Simulation summary

Ca3Ni2In2 [No. 57]; r2SCAN; states at the Fermi level per eV per atom of its element (Ca 3d): 0.31; states at the Fermi level per eV per atom of its element (Ni 3d): 0.49; states at the Fermi level per eV per atom of its element (In 5s): 0.021; states at the Fermi level per eV per atom of its element (In 5p): 0.88
Sc3IrIn3Si2 [No. 189]; r2SCAN; states at the Fermi level: 0.27 per eV per atom
Tl2CaThTe4 [No. 10]; HSE06; calculated band gap: 1.1 eV
Sr3Al3N5 [No. 2]; r2SCAN; shear modulus: 57.5 GPa; Young's modulus: 147 GPa; Poisson ratio: 0.28; density: 4.26 g/cm³; hydrostatic bulk modulus: 112 GPa; universal anisotropy index: 1.2
BaCr6S8 [R-3]; r2SCAN; Curie Weiss temperature: -432 K
Na2Pb3I8 [No. 12]; r2SCAN+rVV10; volume: 41 Å³ per atom
Ni8Sn [I4/mmm]; r2SCAN; mean interband ε2 from 800 to 2500 nm: 41
SrSnAs [No. 129]; r2SCAN+rVV10; elastic constant (C11): 71.3 GPa; elastic constant (C12): 48.5 GPa; elastic constant (C13): 9.9 GPa; elastic constant (C33): 112 GPa; elastic constant (C44): 17.1 GPa; elastic constant (C66): 46.4 GPa
Mg6IrPt5 [P2/m]; r2SCAN; formation energy: -0.8 eV per atom
Hf4GaSi [No. 124]; r2SCAN; quadrupole coupling size (Ga): 29.4 MHz; highest NQR line (Ga): 14.7 MHz; field gradient Vzz (Si): 4.52 ×10²¹ V/m²; field gradient's asymmetry (Si): 0.00
C12H11N3O2 [P-1]; r2SCAN+rVV10; electrons per atom (filled shells, N 2p): 3.4; band centre from the valence band top (filled shells, N 2p): -4.80 eV
CuMnCr4S8 [No. 216]; r2SCAN; interband ε2 (0.5 eV): 14; interband ε2 (0.75 eV): 3.0; interband ε2 (1 eV): 1.7; interband ε2 (1.25 eV): 1.8; interband ε2 (1.5 eV): 2.6; interband ε2 (2 eV): 6.3
Ba11W4O23 [No. 1]; r2SCAN; distance to the next valence band: 0.00 eV
RbInS2 [C2/c]; HSE06; calculated least direct gap: 3.28 eV; calculated band gap with spin-orbit coupling: 3.26 eV
Sr3Al2SbO9 [P-3m1]; r2SCAN; formation energy: -2.8 eV per atom
Sc2HfIr [No. 63]; r2SCAN; unscreened plasma energy of free electrons: 2.89 eV; least unscreened plasma energy over polarisations: 1.87 eV; lowest plasmon: 13.89 eV; plasmonic quality −ε1/ε2 at 633 nm: 0.04; sunlight absorbed by an opaque piece: 44 %; daylight through a 10 nm film: 27 %